First-principles data

Calculations on the (11-20) facet of CN₃Nb₃W in P3m1 (4.4 Å thick) with HSE12s (remark: doubtful: it includes the strain energy of another functional's geometry) yield a surface energy γ of 3.6 J/m2.

Calculations on the (11-20) facet of Al₂Cu₃Hf₂Ni in P3m1 (8.3 Å thick) with PBEsol yield a surface energy γ of 2.2 J/m2.